Simulation summary

Calculations on MnNi5Al [P4/mmm] with r2SCAN (remark: not the ground state; doubtful) yield a V/N of 12.1 Å³/atom.